Computed values

Compound  Case  Theory  Remark  Result
dissociative (e,2e) reaction of gas-phase SeO2Cl2 leading to neutral SeOCl2 and the O⁺ ion  -  PBE0-D3(BJ)//ωB97X-D3(BJ)  not checked against measurements  thermochemical threshold energy at 0 K 15.99 eV
gaseous BMe2Br  name: bromodimethylborane  binary-encounter-Bethe (BEB) theory on Hartree-Fock orbitals with an ωB97M-V threshold  not checked against measurements  electron-impact ionization rate coefficient (Maxwellian electrons, kT = 2 eV) 2.4e-16 m³/s; electron-impact ionization rate coefficient (Maxwellian electrons, kT = 3 eV) 2.2e-15 m³/s; electron-impact ionization rate coefficient (Maxwellian electrons, kT = 5 eV) 1.5e-14 m³/s; electron-impact ionization rate coefficient (Maxwellian electrons, kT = 10 eV) 8.1e-14 m³/s
gaseous ZrF4(thf)  name: tetrafluoro(tetrahydrofuran)zirconium  r2SCAN-D4//ωB97X-D3(BJ)  not checked against measurements; the ion is at best metastable  anion vertical detachment energy 1.03 eV
HF on Ni/Si-terminated NiSi(111)  -  r2SCAN+rVV10//rev-vdW-DF2  the same calculation in rev-vdW-DF2 missed its lab check  adsorption energy (negative if bound) -0.27 eV